In in Fm-3m, (111) surface, 8.3 Å film; DFT-LDA (remark: doubtful); DOS within ~0.2 eV of EF: 0.616 states/eV per atom
Fe2CoNi(110) surface in P4/mmm, 8.2 Å slab; GGA-PBEsol; DOS within ~0.2 eV of EF: 0.812 states/eV per atom; near-EF spin polarization: -62.58 %; largest on-site spin moment: 2.932 μB
NbSi2, (0001) film, ~9 Å thick, outermost Nb replaced by Cr; r²SCAN; DOS within ~0.2 eV of EF: 0.576 states/eV per atom; near-EF spin polarization: -4.17 %; largest on-site spin moment: 3.070 μB
Nb2AsP in Imm2, (010) surface, 6.8 Å film; GGA-PBEsol; DOS within ~0.2 eV of EF: 0.643 states/eV per atom